Calculated properties

- YNi4Ge2 (space group P42/mnm): r2SCAN, quasi-harmonic to first order α_V/3 at 300 K (r2SCAN) 11.7 10⁻⁶/K, linear thermal expansivity α averaged from 300 K to 1000 K using the r2SCAN meta-GGA 12.4 10⁻⁶/K, average Grüneisen parameter at 300 K (r2SCAN) 1.87, r2SCAN thermal pressure coefficient at 300 K 5.32 MPa/K
- orthorhombic copper germanium selenide: r2SCAN, quasi-harmonic to first order α_V/3 at 300 K (r2SCAN) 11.2 10⁻⁶/K, linear thermal expansivity α averaged from 300 K to 1000 K using the r2SCAN meta-GGA 11.9 10⁻⁶/K, average Grüneisen parameter at 300 K (r2SCAN) 1.22, r2SCAN thermal pressure coefficient at 300 K 2.23 MPa/K [lab value: linear thermal expansion coefficient = 8.4 10⁻⁶/K (300 K)]
- Ca6O8Sn (space group Fm-3m, #225): r2SCAN, quasi-harmonic to first order α_V/3 at 300 K (r2SCAN) 10.7 10⁻⁶/K, linear thermal expansivity α averaged from 300 K to 1000 K using the r2SCAN meta-GGA 12.1 10⁻⁶/K, average Grüneisen parameter at 300 K (r2SCAN) 1.43, r2SCAN thermal pressure coefficient at 300 K 3.37 MPa/K
- RhSiTi (space group Pnma, #62): r2SCAN, quasi-harmonic to first order α_V/3 at 300 K (r2SCAN) 8.0 10⁻⁶/K, linear thermal expansivity α averaged from 300 K to 1000 K using the r2SCAN meta-GGA 8.8 10⁻⁶/K, average Grüneisen parameter at 300 K (r2SCAN) 1.81, r2SCAN thermal pressure coefficient at 300 K 4.73 MPa/K
- BiBO3 (space group P21/c): r2SCAN, quasi-harmonic to first order α_V/3 at 300 K (r2SCAN) 7.7 10⁻⁶/K, linear thermal expansivity α averaged from 300 K to 1000 K using the r2SCAN meta-GGA 8.6 10⁻⁶/K, average Grüneisen parameter at 300 K (r2SCAN) 0.64, r2SCAN thermal pressure coefficient at 300 K 1.35 MPa/K
- pyrochlore lanthanum hafnium oxide (space group Fd-3m, #227): r2SCAN, quasi-harmonic to first order α_V/3 at 300 K (r2SCAN) 9.0 10⁻⁶/K, linear thermal expansivity α averaged from 300 K to 1000 K using the r2SCAN meta-GGA 10.0 10⁻⁶/K, average Grüneisen parameter at 300 K (r2SCAN) 1.97, r2SCAN thermal pressure coefficient at 300 K 4.65 MPa/K [lab value: linear thermal expansion coefficient = 8.76 10⁻⁶/K]
- NiSi3Y (space group Cmmm, #65): r2SCAN, quasi-harmonic to first order α_V/3 at 300 K (r2SCAN) 9.3 10⁻⁶/K, linear thermal expansivity α averaged from 300 K to 1000 K using the r2SCAN meta-GGA 10.2 10⁻⁶/K, average Grüneisen parameter at 300 K (r2SCAN) 1.53, r2SCAN thermal pressure coefficient at 300 K 3.43 MPa/K
- GaMgY (space group P-62m, #189): r2SCAN, quasi-harmonic to first order α_V/3 at 300 K (r2SCAN) 13.1 10⁻⁶/K, linear thermal expansivity α averaged from 300 K to 1000 K using the r2SCAN meta-GGA 13.8 10⁻⁶/K, average Grüneisen parameter at 300 K (r2SCAN) 1.43, r2SCAN thermal pressure coefficient at 300 K 2.49 MPa/K